Task: estimate the r2SCAN with HSE06 band edges result for a Nb_{Hf} center in Ba3Hf2O7 (I4/mmm) (in the growth that favours it most) (remark: further charges may be stable).
Answer: formation energy with Fermi level in mid gap -1.14 eV

Q: What does r2SCAN give for La2Ni3IrAs4 (P-4m2)?
A: The energy above hull is 36 meV/atom.

Q: What does HSE06 give for a substitutionally disordered alloy of CuAl0.643B0.357Se2 (I-42d)?
A: The calculated gap bowing is 0.87 eV.

Task: estimate the HSE06 result for a C_{Sb} center in Tb3Cu3Sb4 (I-43d) (remark: further charges may be stable; 4f levels left out).
Answer: transition level above valence band (0/-1) 0.29 eV and transition level below conduction band (0/-1) 0.29 eV

Task: estimate the r2SCAN+SOC result for Ca3Al2Si2 (Immm) (remark: The undoped crystal's own electrons and holes change the coefficient by 10 μV/K or more up to 10²¹ per cm³ at 300 K, up to 10²¹ at 600 K and up to 10²¹ at 900 K, and the second set's often at heavier doping and lower temperature too. Those values, of which some even have their sign reversed, hang on the overlap, and on giving electrons and holes the same relaxation time. r2SCAN can close a real gap. HSE06 gives these bands no gap).
Answer: undoped Seebeck coefficient (b, 600 K) 9 μV/K

Task: estimate the r2SCAN+rVV10 result for a film of cesium hexafluorogermanate (110) on cubic carbon(110).
Answer: work of separation 0.23 J/m² and interface dipole 0.05 eV

Q: What does r2SCAN give for moskvinite KNa2YSi6O15 (at 300 K)?
A: The four phonon percent of heat carrying phonons scattering is 24.

Q: What does r2SCAN give for YMnInSe3 (Cmcm)?
A: The slowest magnon speed is 1.4 km/s.

Task: estimate the r2SCAN result for Y2Rh4Pt2B (I4/mmm).
Answer: field gradient Vzz (Rh) -2.97 ×10²¹ V/m², field gradient's asymmetry (Rh) 0.35, field gradient Vzz (Pt) -12.2 ×10²¹ V/m² and field gradient's asymmetry (Pt) 0.00

Q: What does r2SCAN give for ZrOsSi (Pnma)?
A: The field gradient Vzz (Os) is -11.6 ×10²¹ V/m² and the field gradient's asymmetry (Os) is 0.83.

Q: What does HSE06+SOC give for Ni2Sc2O7 (Fd-3m)?
A: The undoped Seebeck coefficient with scattering by density of states (900 K) is -939 μV/K.

Task: estimate the r2SCAN result for Ba5B4O10F2 (C2/c) (at 300 K).
Answer: lattice thermal conductivity 0.79 W/(m K), isotopically pure lattice thermal conductivity 0.80 W/(m K), lattice thermal diffusivity 0.40 mm²/s and heat capacity weighted anharmonic linewidth percent of frequency 5.4